## surface reaction Al(CH3)3(ads) + RuCl2(CO)3(ads) → Al(CH3)3Cl(ads) + RuCl(CO)3(ads) on Ru(0001)
rev-vdW-DF2 results
remark: this method missed its lab check; only an estimate, as no saddle converged; further bonds break past the saddle
E_TS − E_IS, with the reactants adsorbed separately as the initial state: 0.52 eV

## step in which adsorbed Mo(CH3)I3 and adsorbed H react to give adsorbed MoI3 and adsorbed CH4 on Mo(110)
rev-vdW-DF2 results
remark: this method missed its lab check; the path may rise further; only an estimate, as no saddle converged
E_TS − E_IS, with the reactants adsorbed separately as the initial state: 0.98 eV